DFT results

Within r2SCAN+rVV10, zinc blende Al0.75Sc0.25N with Zn on 4.17% of the cation sites and Zr on 4.17% of the cation sites (stress-free, one quasi-random Al32Sc12Zr2Zn2N48 cell) is found to have an effective coordination number of Zr of 4.0, a mean bond length around Zr of 2.063 angstrom, an effective coordination number of N of 3.8 and a mean bond length around N of 1.945 angstrom.